## Ti3Mo3Al2C4 (space group P3m1), -2% biaxial strain in the (10-10) plane
PET-OMat-S (machine-learned potential) results
total energy per atom referenced to zero strain: 12.28 meV/atom
average of the two in-plane principal stresses (tension taken as positive): -8.242 GPa